Computed values

Formula; Symmetry; Case; Theory; Remark; Formation energy E_f [eV]
ordered W0.75Mo0.25Si2; P2/m; neutral Si-site vacancy (site 1 of 4), 24-atom cell, from the pure elements; DFT (PBEsol); -; 3.06
KRbSn2O3; R-3m; neutral K vacancy, 28-atom cell, from the pure elements; DFT (LDA); doubtful: it includes the strain energy of another functional's geometry; 2.94
lithium orthotantalate (Li3TaO4); Pmn21; neutral Ta-site vacancy, 32-atom cell, from the pure elements; SevenNet-l3i5+D3(BJ) (machine-learned potential); -; 14.22
TaWS2Se2; P3m1; neutral Ta-site vacancy, 24-atom cell, from the pure elements; DFT (r2SCAN); doubtful: it includes the strain energy of another functional's geometry; 4.47
LaGa2; Cmmm; neutral interstitial O, under -2.4% of biaxial strain in the (11-20) plane, 24-atom cell, Ga-rich; MACE-MPA-0 (machine-learned potential); -; -3.87
Mg2AsI; P3m1; neutral Mg self-interstitial, 36-atom cell, from the pure elements; MACE-MPA-0+D3(BJ) (machine-learned potential); -; 1.03
M'-yttrium tantalate; -; neutral Y on the Ta site, 24-atom cell, from the pure elements; DFT (r2SCAN); -; 4.19
LaAgF4; R-3m; neutral F self-interstitial, 24-atom cell, from the pure elements; DFT (PBE); doubtful; -1.48
β-germanium nitride; P63/m; neutral interstitial Li, 28-atom cell, N-rich; DFT (PBEsol); -; 0.63
TaSn2S5Se; -; neutral Sn on the S site (site 3 of 3) in a sheet, 36-atom cell, from the pure elements; DFT (PBE); doubtful: it includes the strain energy of another functional's geometry; 1.27
ordered WGe0.5Si1.5; Pm; neutral W-site vacancy (next to 1 Ge and 9 Si), 24-atom cell, from the pure elements; DFT (LDA); doubtful: it includes the strain energy of another functional's geometry; 3.16
NbMoSSe3; P3m1; neutral Nb vacancy, 24-atom cell, from the pure elements; PBE+D2; doubtful: it includes the strain energy of another functional's geometry; 4.08
TaMoS3Se; P3m1; neutral Mo-site vacancy, 24-atom cell, from the pure elements; optB88-vdW; doubtful: it includes the strain energy of another functional's geometry; 5.15
ordered Sn1.5GeSi0.5N4; Pm; neutral Sn self-interstitial, 28-atom cell, from the pure elements; PET-OMat-S (machine-learned potential); -; 2.19
NbWS3Se; P3m1; neutral S on the W site, 24-atom cell, from the pure elements; rev-vdW-DF2; -; 4.56
WGeSi; I4mm; neutral Ge on the Si site, under -1% of biaxial strain in the (001) plane, 27-atom cell, from the pure elements; DFT (PBE); -; 0.61
SiGe7; Cmm2; neutral H interstitial, under -1% of biaxial strain in the (110) plane, 32-atom cell, Si-rich; DFT (PBE); doubtful: it includes the strain energy of another functional's geometry; 1.71
zinc blende Si0.5Ge0.5; F-43m; neutral Si on the Ge site, 32-atom cell, Ge-rich; DFT (PBE); doubtful: it includes the strain energy of another functional's geometry; -0.19
MgPb2S2Se; C2/m; neutral Mg-site vacancy, 30-atom cell, from the pure elements; PET-MAD-S 1.6 (machine-learned potential); -; 3.67
In2CO; R3m; neutral C-site vacancy, 28-atom cell, from the pure elements; r2SCAN+D3(BJ)-ATM; doubtful: it includes the strain energy of another functional's geometry; -1.39
ordered Sn0.25Ge0.25Si0.5O2; C2/m; neutral Ge on the Si site, 36-atom cell, from the pure elements; DFT (PBEsol); -; 2.90
TaMoSe4; Cm; neutral Mo-site vacancy, 36-atom cell, from the pure elements; DFT (LDA); doubtful: it includes the strain energy of another functional's geometry; 4.12
stishovite (silica); -; neutral Si-site vacancy, 24-atom cell, O-rich; SevenNet-0 (machine-learned potential); -; 6.83
TaSi3C4; P3m1; neutral Ta-on-Si antisite (site 1 of 3), 32-atom cell, from the pure elements; DFT (PBE); -; 2.00